DFT results

ReO3-type WO3, gold incorporated on the tungsten sublattice, site fraction 1/8 by PBEsol+SOC (remark: doubtful) => net spin magnetisation per cell 0.008 μB, maximum atom-resolved spin moment 0.001 μB
La6IrO12 (space group R-3), neutral La vacancy, 38-atom cell by GGA-PBEsol => net spin magnetisation per cell 3 μB, maximum atom-resolved spin moment 0.718 μB
CuAlSSe (space group I212121), phosphorus incorporated on the sulfur sublattice, site fraction 1/8 by vdW-DF2 => net spin magnetisation per cell 0.927 μB, maximum atom-resolved spin moment 0.142 μB
AgBC4N4 (space group P-43m), Cr substituting for B, 1 in 4 by WC => net spin magnetisation per cell 3 μB, maximum atom-resolved spin moment 2.749 μB